First-principles data

compound, space group, system, theory, remark, result
LaAgCuIn₃, #187, -, PET-MAD-S 1.6 (machine-learned potential), -, E_form -0.32 eV atom⁻¹
MgZn2O3, I4/mmm, +1.5% biaxial strain in the (001) plane, PBEsol on HSE06 bands + SOC, -, "μ_n (directional avg., T = 300 K) 278.8 cm²/Vs; average electron mobility in the strained plane at 300 K 278.1 cm²/Vs; cross-plane electron mobility (normal to the strained plane, 300 K) 280.1 cm²/Vs"
Ba₄SiGeS₄Se₄, #6, -, SCAN, doubtful: it includes the strain energy of another functional's geometry, E_form -1.73 eV atom⁻¹
LaMg₂Si₂, #139, -, WC, -, density of states within about 0.2 eV of the Fermi energy 0.460 states/eV per atom
CaMg2PdPt, Cmcm, -, DFT (LDA), -, density of states within about 0.4 eV of the Fermi energy 0.358 states/eV per atom
NiCu₂, #12, lattice fixed to that of PtCu₂, vdW-DF3-opt2, "doubtful: the average over energy may be far from the value at the Fermi level itself, and can even change the other way", density of states within about 0.2 eV of the Fermi energy 0.908 states/eV per atom
La2Au4ZnGaIn2, C222, -, AM05, -, mean atomic volume 22.2 Å³/atom
Rb₂KIrCl₆, #87, -, PET-MAD-S 1.6 (machine-learned potential), without LO-TO splitting, ω_max(Γ) 338 cm^-1
YCuZn4, R3m, -, SG4, -, E_form -0.17 eV atom⁻¹
Ti₃S₂Se₃Te, #156, "[11-20], [1-100] shear strain component = +5.4%", r2SCAN+rVV10, -, lowest ω_opt(Γ) (< 0 if imaginary) 22.66 cm^-1
Ta2SiGe, Amm2, -, LAK, doubtful, ⟨v_F⟩ 5.338 10⁵ m/s
Zn2Sn2Sb3P, C2, -, DFT-HSE06, -, E_form -0.14 eV atom⁻¹
YSc₂AlN₄, #166, ε_biax = -0.8% in the (10-10) plane, PET-OMat-S (machine-learned potential), -, mean atomic volume 11.4 Å³/atom
SrSnSSe, #123, lattice fixed to that of SrPbSSe, MS0, -, "calculated direct gap E_g,dir 0.260 eV"
MgCdZn₃S₅, #160, ε_biax = -1% in the (0001) plane, DFT-r2SCAN, -, ε_s 8.1
Mn₂SnSi, #65, -, DFT-PBEsol, -, unit-cell parameter a 4.101 Å; b-axis lattice constant 4.093 Å; c-axis length 6.299 Å; theoretical density 8.063 g/cm^3; average nearest-neighbor distance ⟨d_NN⟩ 2.504 Å; Sn–neighbour distance averaged over the 12 closest atoms 2.813 Å